Computed values

Sc3InGaN5 in Imm2 was studied in hybrid DFT (HSE06), where its energy of formation equals -1.17 eV/atom.
rhombohedral ScAsS3 in R3c was studied in DFT (PBEsol) (remark: without LO-TO splitting), where its top optical phonon equals 357 cm-1.
Within hybrid DFT (HSE06), TaCuGe2 in P4/nmm is found to have a lowest optical phonon at the zone centre (negative if imaginary) of 76.36 cm⁻¹.
Within DFT (r2SCAN), orthorhombic RuPtCuAl3 in Amm2 is found to have a density of states within about 0.2 eV of the Fermi level of 0.469 states/eV per atom, a Drude plasma energy (mean over directions) of 4.774 eV and a resistivity times mean free path, ρλ (mean over directions) of 11.37 10⁻¹⁶ Ω m².
tetragonal Cr2In in I4/mmm was studied in PET-OMat-S (machine-learned potential), where its lowest optical phonon at the zone centre (negative if imaginary) equals 145.0 cm⁻¹.
orthorhombic strontium peroxide in Cmcm (+2.25% [001] uniaxial strain, lateral dimensions fixed) was studied in DFT (r2SCAN), where its calculated band gap equals 3.00 eV.
Within DFT (PBEsol), cubic Y2CuAu in Fm-3m (remark: without LO-TO splitting) is found to have a top optical phonon of 164 cm-1.
rhombohedral MgCd2CoO4 in R3m was studied in hybrid DFT (HSE06) (remark: not the ground state), where its net moment equals 0.38 μB/atom.